DD-PBE0 on HSE06 geometries gives an interstitial ruthenium atom in monoclinic hafnium oxide [P21/c] (charge +1, spin 1/2, about Ci symmetry, nucleus: Hf with 7 O at 2.03 to 2.28 Å, 4.72 Å from the atom with the most spin, mean of 2 alike) (remark: hardly checked against measurements for such a metal; the isotropic part lacks core polarization) an isotropic ¹⁷⁷Hf hyperfine coupling a of 9.99 MHz and an axial ¹⁷⁷Hf hyperfine coupling b (A∥ = a + 2b) of 0.89 MHz.